## ordered La₂Sn₀.₅Ge₀.₅Te in P2/m
r2SCAN+rVV10 results
ε1 at 633 nm: 7.3
imaginary dielectric function ε2(633 nm): 8.4